amorphous InGaZnO4 (cooled at 3 K/ps), Zn atom (bonded to 4 O and 1 H; to 4 O without the defect; 1.97 Å from the defect) at interstitial H (charge -1; as H on metal; nearest metals Zn at 1.8 Å, Zn at 2.0 Å, Ga at 2.0 Å, Ga at 2.8 Å and Zn at 3.1 Å) by r2SCAN (remark: such values missed their lab check; a learned potential made the glass; usually not the lowest form at this charge; the sign means little, as η is near 1) => quadrupole coupling C_Q of ⁶⁷Zn 20.3 MHz, field-gradient asymmetry η 0.96